First-principles data

When the reaction of MoCl4 gas with 2 CH3CH(CH3)OH gas to form solid molybdenum, 2 CH3C(CH3)O(g) and 4 HCl(g) is calculated with CCSD(T) with measured sublimation enthalpies, the ΔH_rxn(298 K) is 0.60 eV.

When the Al termination of CsCl-type NiAl(100) with atomic H adsorbed at a coverage of one atom per cell (lateral cell area of 131 Å²) is calculated with DFT (r2SCAN), the mean Al-H bond length between added atoms and substrate is 1.60 Å.

We ran scalar-relativistic r2SCAN on an isolated Ar⁰–Ba⁰ atom pair (lowest-energy state found, μ > 0 for Ba(δ+) polarity) and found that its electric dipole moment μ(r = 3.25 Å) is -2.12 D, its electric dipole moment μ(r = 3.5 Å) is -1.88 D, its electric dipole moment μ(r = 3.75 Å) is -1.56 D and its electric dipole moment μ(r = 4 Å) is -1.32 D.

When the aqueous reaction HCl + GeH2(GeH3)2 → GeH2Cl(GeH3) + GeH4 (undissociated molecules at 1 mol/L in pure water, no explicit solvent) is calculated with PBE0-D3(BJ)/SMD//B3LYP-D4 (remark: checked against only a few measurements), the ΔG of reaction (25 °C) is -36.9 kJ/mol.